Simulation summary

| Compound | Symmetry | System | Theory | Surface energy [J/m2] |
|---|---|---|---|---|
| La4Te3 | No. 220 | (411) face | DFT-r2SCAN | 0.76 |